DFT results

UNi2P2 in I4/mmm by r2SCAN meta-GGA → elastic constant (C11) 269 GPa, elastic constant (C12) 65.8 GPa, elastic constant (C13) 113 GPa, elastic constant (C33) 134 GPa, elastic constant (C44) 64.1 GPa, elastic constant (C66) 67.7 GPa
Mg6Ga5Al in Immm by r2SCAN meta-GGA → colour CIELAB (L*) 88, colour CIELAB (a*) 2, colour CIELAB (b*) -4, colour CIELAB (C*) 4
Pd6SiAs2 in P-62m by r2SCAN meta-GGA → mean Bader charge (Pd) -0.16 e, mean Bader charge (Si) 0.86 e, mean Bader charge (As) 0.03 e
K2PbSnBr6 in R3 by r2SCAN+rVV10 → distance to the next valence band 1.45 eV
Fe4OF7 in Cmc2_1 by HSE06 hybrid DFT → sizes of the largest moments within atomic spheres (Fe) 3.90 μB, sizes of the largest moments within atomic spheres (O) 0.12 μB
PbBi2F8 in C2/m by r2SCAN shifted to the HSE06 gap → refractive index at long wavelengths 1.83, electronic permittivity 3.35, refractive index at 589 nm 1.86, birefringence at long wavelengths 0.030, birefringence at 589 nm 0.029, Abbe number 39
LaIrGe3 in I4mm by r2SCAN meta-GGA → unscreened plasma energy of free electrons 3.80 eV, least unscreened plasma energy over polarisations 3.60 eV, lowest plasmon 15.83 eV, sunlight absorbed by an opaque piece 46 %, daylight through a 10 nm film 21 %, width of hyperbolic range 0.00 eV
La2PdAg3Sn4 in P-4m2 by r2SCAN meta-GGA → unscreened plasma energy of free electrons 4.37 eV, least unscreened plasma energy over polarisations 3.33 eV, lowest plasmon 12.07 eV, plasmonic quality −ε1/ε2 at 633 nm 0.18, sunlight absorbed by an opaque piece 41 %, daylight through a 10 nm film 29 %
Mg2NbVO6 in R3 by r2SCAN+U → nearest neighbours (Nb–O) 1.93 Å, nearest neighbours (V–O) 1.97 Å, nearest neighbours (Mg–O) 2.01 Å
Cu4Zr7S16 in R3m by r2SCAN meta-GGA → hole mass (in the ab plane) 1.1 m_e, hole mass (along c) 0.97 m_e
farringtonite-type cobalt orthophosphate by r2SCAN+U shifted to the HSE06 gap → refractive index at 589 nm (at 57° from c) 1.68, refractive index at 589 nm (along b) 1.71, refractive index at 589 nm (at 26° from a) 1.72
CoMoO3(SeO3)·H2O in P-1 by r2SCAN+U → elastic constant (C44) 33.0 GPa, elastic constant (C55) 37.2 GPa, elastic constant (C66) 41.7 GPa, elastic constant (C14) -5.7 GPa, elastic constant (C15) -11.8 GPa, elastic constant (C16) -18.3 GPa
KMg4Sb3 in P4/mmm by r2SCAN+rVV10 → distance to the next valence band 0.18 eV
BaCaPdO3 in C2/m by r2SCAN meta-GGA → formation energy -2.25 eV per atom
K3La2YSe6 in C2/m by r2SCAN+rVV10 → theoretical least direct gap 2.75 eV
C14H18O2 in P-1 by r2SCAN+rVV10 shifted to the HSE06 gap → refractive index at long wavelengths 1.69, electronic permittivity 2.85, refractive index at 589 nm 1.72, birefringence at long wavelengths 0.174, birefringence at 589 nm 0.202, Abbe number 31